According to DFT (PBEsol), HfMoPtTi (I4/mmm) has a calculated band gap of 0.00 eV. At the HSE06 hybrid DFT level, Al₅Ru (P4/mmm) shows a calculated band gap of 0.00 eV. At the r2SCAN meta-GGA level, Bi₂KMg₄Sb (P4/mmm) shows a calculated band gap of 1.03 eV. According to GW (G₀W₀@r2SCAN), Sc₂Se₂Te (Immm) (ε_biax = +1.5% in the (100) plane, all other strains zero) has a calculated band gap of 1.92 eV. At the HSE06 hybrid DFT level, CLu₄S₃ (I4/mmm) shows a calculated band gap of 0.00 eV. At the DFT (PBEsol) level, ClLuO₄Sb₂ (P4/mmm) shows a calculated band gap of 0.82 eV. According to r2SCAN+rVV10, AlCuNi (Imma) has a calculated band gap of 0.00 eV. According to HSE06 hybrid DFT, PdTa₈ (I4/mmm) has a calculated band gap of 0.00 eV.